{"compound": "CH2C(O)CHCHCHCH/Rh(111) adsorption system", "method": "rev-vdW-DF2", "shortest bond from adsorbate C to surface Rh [Å]": 2.04, "shortest bond from adsorbate O to surface Rh [Å]": 2.09, "longest C-C bond length within the adsorbate [Å]": 1.47, "C-O bond length within the adsorbate [Å]": 1.33}